Relaxed structures from a DFT study of a recoiling N atom in Si2N2O; sinoite structure, axes c < b < a, bonded to 3 Si, 200-atom cell at 0 K, away from that neighbour, 60° from pointing at a bonded neighbour, 14° from the c axis, on a line that passes 1.1 Å from the N atom 2.5 Å ahead

They can include metastable forms, forms that only their symmetry keeps from distorting, and reference structures, such as a clean host or a free molecule. Many lattices were held, and may come from another functional. Learned potentials proposed many of the starting structures, and made any amorphous part.

A supercell after a recoil (80 N, 40 O and 80 Si atoms), relaxed in r2SCAN:
200
Lattice="8.8825 -5.4931 9.7056 -13.3237 2.7465 4.8528 0 -10.9861 -9.7056" pbc="T T T"
O -0.006 -9.8 -7.448
Si -1.581 -10.154 -7.232
N -1.978 -10.311 -5.566
N 1.974 -10.294 -5.555
N -2.487 -7.562 -5.559
O 0.031 -6.673 -5.104
O 0.002 -12.103 -5.044
O -4.461 -9.361 -4.937
Si -1.579 -11.809 -4.801
Si 1.581 -11.797 -4.796
Si -2.87 -9.059 -4.788
Si -1.533 -6.329 -4.819
Si -6.037 -9.036 -4.726
N -1.947 -11.665 -3.126
N 1.963 -11.667 -3.125
N -11.402 -8.911 -3.131
N -2.45 -8.911 -3.132
N 2.551 -8.927 -3.133
N -6.446 -8.779 -3.062
N -10.83 -6.165 -3.128
N -1.848 -6.168 -3.135
N -6.889 -6.085 -3.116
O -8.936 -10.003 -2.825
O -4.349 -7.046 -2.771
O 4.462 -12.55 -2.568
O 0.023 -9.835 -2.631
O 0.044 -4.272 -2.605
Si 2.895 -12.895 -2.352
Si -1.551 -10.158 -2.371
Si 1.596 -10.156 -2.376
Si -11.758 -7.397 -2.367
Si -2.802 -7.396 -2.397
Si -5.894 -7.258 -2.354
Si -7.315 -4.589 -2.37
Si -1.525 -4.647 -2.381
Si -7.591 -9.568 -2.096
N -6.789 -10.508 -0.846
N 6.4 -13.067 -0.721
N 2.505 -13.046 -0.675
N -1.955 -10.29 -0.704
N 1.929 -10.305 -0.694
N 2.521 -7.564 -0.705
N -2.502 -7.543 -0.714
N -6.104 -7.302 -0.663
N -10.772 -4.801 -0.7
N -1.917 -4.802 -0.712
N 2.008 -4.824 -0.71
N -6.995 -4.696 -0.689
N -2.489 -2.061 -0.726
N -7.81 -9.206 -0.454
O -8.815 -6.644 -0.254
O 4.433 -14.908 -0.206
O -0.017 -12.159 -0.218
O -4.493 -9.355 -0.233
O 4.437 -9.436 -0.225
O 0.015 -6.647 -0.235
O -4.436 -3.911 -0.239
O 0.014 -1.164 -0.234
Si 6.008 -14.566 0.034
Si -1.587 -11.804 0.041
Si -2.922 -9.053 0.034
Si -6.084 -8.94 0.027
Si -10.391 -6.319 0.042
Si -1.558 -6.317 0.04
Si 1.587 -6.325 0.041
Si -7.254 -6.237 0.039
Si -11.73 -3.573 0.043
Si -2.866 -3.571 0.03
Si -1.557 -0.827 0.032
Si 2.87 -14.555 0.088
Si 1.553 -11.815 0.061
Si 2.876 -9.076 0.051
Si -5.99 -3.522 0.054
N 6.363 -14.419 1.714
N -6.95 -11.674 1.681
N -1.93 -11.662 1.72
N 1.916 -11.671 1.741
N 6.961 -11.682 1.714
N -2.536 -8.917 1.714
N 2.519 -8.923 1.728
N -6.945 -6.157 1.727
N -1.923 -6.179 1.715
N 1.921 -6.186 1.725
N -11.384 -3.428 1.721
N -6.346 -3.413 1.732
N -2.524 -3.428 1.714
N 2.437 -3.447 1.721
N -10.767 -0.676 1.726
N -1.916 -0.684 1.71
N 2.529 -14.428 1.779
N -6.302 -8.917 1.751
N -6.951 -0.673 1.763
O -4.43 -12.553 2.224
O -0.006 -9.791 2.218
O 4.447 -7.055 2.21
O -8.87 -4.285 2.218
O -0.023 -4.318 2.222
O -4.429 -1.53 2.237
O 4.44 -12.54 2.26
O -4.43 -7.001 2.25
Si -2.86 -12.899 2.473
Si 2.869 -12.897 2.505
Si 6.013 -12.903 2.475
Si -7.283 -10.144 2.453
Si -1.579 -10.142 2.464
Si 1.562 -10.145 2.48
Si -5.992 -7.394 2.48
Si -2.873 -7.402 2.474
Si 2.878 -7.406 2.476
Si -10.433 -4.659 2.473
Si -7.304 -4.65 2.469
Si -1.587 -4.665 2.47
Si 1.534 -4.683 2.482
Si -11.713 -1.907 2.477
Si -5.993 -1.906 2.493
Si -2.864 -1.911 2.47
Si -7.284 0.816 2.571
N -2.482 -13.053 4.145
N -1.93 -10.298 4.144
N 6.958 -10.317 4.138
N -2.497 -7.555 4.148
N 6.378 -7.585 4.126
N -6.954 -4.831 4.139
N -2.495 -2.071 4.145
N 2.479 -2.064 4.133
N 2.489 -13.039 4.179
N 1.93 -10.274 4.156
N -6.367 -7.563 4.151
N 2.529 -7.534 4.156
N -1.918 -4.812 4.151
N 1.908 -4.804 4.158
N -6.342 -2.095 4.159
N -10.788 0.665 4.168
N -6.906 0.641 4.273
O -4.43 -9.416 4.636
O -4.421 -3.966 4.603
O 4.413 -3.901 4.622
O 0.011 -12.133 4.709
O 4.442 -9.424 4.653
O 0.008 -6.686 4.654
Si -1.567 -11.804 4.906
Si 1.581 -11.776 4.929
Si -6.001 -9.081 4.888
Si -2.867 -9.064 4.9
Si 6.017 -9.088 4.893
Si 2.88 -9.046 4.91
Si -7.32 -6.343 4.889
Si -1.56 -6.325 4.904
Si 1.57 -6.316 4.916
Si -5.986 -3.626 4.871
Si -2.866 -3.584 4.895
Si 2.846 -3.566 4.905
O -8.809 -1.198 4.862
Si -10.404 -0.846 4.934
Si -11.74 1.914 4.892
Si -7.205 -0.904 5.076
N 6.959 -6.163 6.522
N -6.348 -3.485 6.542
N -2.51 -8.912 6.578
N 2.513 -8.862 6.583
N 6.397 -8.922 6.563
N -6.965 -6.202 6.564
N -1.926 -6.163 6.578
N 1.935 -6.143 6.591
N -2.542 -3.42 6.58
N 2.514 -3.413 6.586
O -0.003 -9.808 7.023
O -4.489 -1.518 7.018
O -4.438 -7.049 7.079
O 4.465 -7.036 7.057
O -0.006 -4.281 7.079
Si -6.076 -1.896 7.172
Si -1.565 -10.146 7.323
Si -6.006 -7.42 7.315
Si -2.868 -7.398 7.331
Si 2.896 -7.359 7.341
Si 6.032 -7.4 7.301
Si -7.312 -4.688 7.308
Si -1.575 -4.643 7.327
Si 1.562 -4.633 7.347
Si -2.919 -1.896 7.319
Si -10.53 0.795 7.309
N -6.43 -2.111 8.883
N -2.493 -7.545 9.005
N 2.561 -7.49 9.025
N -1.918 -4.799 9.005
N 1.913 -4.778 9.029
N 6.944 -4.816 8.978
N -2.545 -2.048 8.998
O 0.022 -6.67 9.493
O -4.434 -3.925 9.471
Si -6.007 -3.592 9.693
Si -7.33 -0.923 9.722
Si -1.545 -6.314 9.751
Si 1.58 -6.292 9.782
Si -2.869 -3.572 9.753
N -2.489 -3.43 11.429
O 0.036 -4.295 12.021
Si -1.541 -4.658 12.198
Si -6.004 -1.913 12.155
